Computed values

According to HSE06, the v_Si-In_Si complex in silicon-I (charge -2, spin 1/2, about C2h symmetry, nucleus: Si with 4 Si at 2.35 to 2.36 Å, 3.91 Å from the atom with the most spin, mean of 4 alike) (remark: the isotropic part lacks core polarization) has a ²⁹Si HFC A_xx (principal value of smallest magnitude) of -7.20 MHz, a median-magnitude eigenvalue of A(²⁹Si) of -7.48 MHz and a ²⁹Si principal hyperfine coupling constant of largest magnitude of -13.1 MHz.

At the rev-vdW-DF2//r2SCAN+rVV10 level, the reaction N-H* + HfCp(NMe2)3 → N-Hf(C5H5)(NMe2)2* + HNMe2 (HfCp(NMe2)3 = (cyclopentadienyl)tris(dimethylamido)hafnium) at a full inhibitor layer of acetic acid (bound by AcOH + NH2* → C2H3O2* + NH3; 4.3 per nm²), less one molecule per cell, on a-Si3N4 slab terminated by NH2 (4.3 nm⁻²) and NH (4.3 nm⁻²) (1.16 nm² cell) (remark: not checked against measurements; its edge-sharing tetrahedra may be unusually reactive; one patch of a glass that a learned potential made; the slab has a lower form) shows an apparent barrier (transition state vs. separated reactants) of 0.68 eV, a transition-state energy relative to the adsorbed state of 1.41 eV, a change in transition-state energy on inhibition, inhibited minus uninhibited, most favourable site on each surface of 0.99 eV, a reaction energy to the adsorbed products, relative to the separated reactants of 0.18 eV and an energy of the separated products relative to the separated reactants of -0.67 eV.

According to ωB97M-V/SMD//B3LYP-D4 with no outer waters, the formation of [MoF6]⁻ from [MoF5(H2O)] and F⁻ in water with release of H2O (remark: this method missed its lab check; the method's mean absolute error on like measurements is 8.1 log units) has a base-10 logarithm of the binding constant K at 25 °C of 24.3 and a standard reaction Gibbs energy at 25 °C of -138.6 kJ/mol.

According to HSE06-D3(BJ)//r2SCAN+rVV10, the etch step (*Ge)(*GeH)(*Si)Si(OH) + H2O(g) → (*GeH)(*Si)Si(OH)2 + *GeH (H2O breaking the Si-Ge back bond) on H-covered Si0.5Ge0.5(100) surface (2×1, 1 H on each dimer atom) (at the Si that starts bonded to O at 1.66, Si at 2.36, Ge at 2.40 and Ge at 2.47 Å, whose 2.40 Å bond breaks, 1.22 nm² cell) (remark: its k-points omit Γ, so the gap may be too wide; one random arrangement of the alloy) has a computed initial thin-slab band gap including surface states of 2.02 eV, a vacuum-referenced highest occupied eigenvalue of the slab prior to the step of -5.15 eV, a pre-reaction lowest unoccupied energy level of the slab with respect to vacuum of -3.13 eV, a computed band gap of the thin slab at the transition state, including surface states of 1.85 eV and a computed electronic gap of the thin slab model with surface-bound products, counting surface states of 2.15 eV.

At the r2SCAN level, polar Pca2₁ ZrO2 with cation-site fractions of 3.12% Y and 3.12% V (stress-free, one quasi-random Zr30YVO64 cell, single domain, axis 1 the long one and 3 along the polarization as counted from fluorite) (remark: not checked against measurements) shows an e33 of -1.62 C m⁻², an e31 of -2.36 C m⁻², an e32 of -2.01 C m⁻², an e15 of -0.45 C m⁻² and an e24 of 0.74 C m⁻².

According to PBEsol, a single Cu adatom on Ru(0001) with Ni in a quarter of its top layer (remark: not checked against measurements; the added element's arrangement is assumed) has an E_a for hopping along the fast-diffusion direction of 0.149 eV.

At the HISS level, the v_Ga-As_N complex in α-gallium nitride (net spin 0 μB at charge -1 and 1 μB at charge -2) (remark: the same atoms are lower as another defect; a lower electronic state was found; other motions may carry the capture; one charge is never the lowest (negative U); such barriers missed their lab check, and real ones can be far lower) shows an activation barrier for capture of a hole at charge -2, Marcus model of 0.81 eV.

According to LAK ΔSCF on r2SCAN geometries, an O atom (neighbours Ga at 1.81 Å (which has 4 O), Zn at 1.91 Å (4 O), In at 2.13 Å (5 O); 2.66 Å from the defect) at interstitial H (charge -1; as H on metal; nearest metals In at 1.8 Å, Zn at 2.7 Å, Zn at 2.7 Å, Ga at 2.9 Å and Ga at 3.3 Å) in amorphous InGaZnO4 of low density (5.24 g/cm³) (remark: not checked against measurements; a learned potential made the glass; usually not the lowest form at this charge; without the cell's charged background, about 0.2 eV higher per unit of positive charge) has an O 1s core-level binding energy shift relative to the O average in the defect-free film of -0.36 eV.

At the r2SCAN level, InGaZnO4 (R3m) with Nb on 6.25% of the Ga sites (7.7×10²⁰ cm⁻³) (crystal with Ga and Zn in separate layers, periodic array of neutral dopants, at the undoped r2SCAN lattice, site symmetry m, no spin-orbit coupling) (remark: not checked against measurements; another form is close in energy, and other methods may prefer it) shows an rms electron–impurity matrix element times supercell volume at momentum transfer 0.60 Å⁻¹, 1.09 eV from the band edge of 42 eV Å³.

According to rev-vdW-DF2, hexagonal titanium diboride has a closest B–B separation of 1.746 Å, a shortest B-Ti interatomic distance of 2.374 Å and a closest Ti–Ti separation of 3.025 Å.

At the rev-vdW-DF2 level, an ordered monolayer of the thiol C6H5F9S (R-SH → RS* + ½ H2, R = 1H,1H,2H,2H-perfluorohexyl) on bare Cu(111) (2.6 molecules per nm², 1 per cell) (remark: not checked against measurements) shows a Φ_bare of 5.08 eV.

At the ωB97M-V//r2SCAN+rVV10 level, the reaction Mg* + GaCl3(g) → [1 Ga in Mg's place, with 1 Cl adsorbed]* + MgCl2(g) at a top Mg atom (originally bonded to 5 O) on bare MgO(100) (1.41 nm² cell) (remark: not checked against measurements) shows a reaction energy of the conversion of 0.34 eV.

According to r2SCAN+rVV10, a polar o-phase (Pca21) HfO2 (111) film with 5 layers of metal ions and vacuum on both sides (polar axis c, with 1 × (Cl⁻ added on the positive face and H⁺ added on the negative face) per 45 Å² cell) (remark: not checked against measurements; sensitive to the arrangement of H; the k-mesh can miss a band edge) has an E_ea relative to the bulk conduction-band edge (positively polarised face) of 2.96 eV and an electron affinity E_vac − E_C (bulk E_C, surface with negative bound polarization charge) of 1.55 eV.

At the r2SCAN+rVV10 on rev-vdW-DF2 geometries level, an ordered monolayer of the carboxylic acid C5H10O2 (R-COOH → RCOO* + ½ H2, R = butyl) on (111) face of bare gold (5.49 molecules per nm², 2 per cell) (remark: this kind of calculation missed its lab check; such changes were mostly too negative; without the herringbone reconstruction) shows a work-function modification Δϕ due to the coating of -0.87 eV.

According to r2SCAN, Mg at the Σ11 (113)[1-10] symmetric tilt grain boundary of fcc Rh (substituting for Rh 2.3 Å from the boundary plane, one solute atom per 0.84 nm²) (remark: this method missed its lab check) has a segregation energy ΔE_seg from a bulk Rh substitutional site (negative if bound) of 0.03 eV.

According to r2SCAN+rVV10, a single CH4 molecule on suspended single-layer h-BN containing a one-ring, six-atom vacancy with 6 singly H-terminated edge atoms (at the transition state for passing through) has a computed gap between the highest occupied and lowest unoccupied states at Γ for a sheet supercell of 72 atoms of 4.87 eV.